Simulation summary

* MnFeIn4O8 (space group F-43m), +1% biaxial strain in the (001) plane: DFT-PBEsol (remark: not the ground state; doubtful) mean density of states in a window of roughly ±0.4 eV centred on EF 0.233 states/eV per atom, spin polarization P close to the Fermi level -90.20 %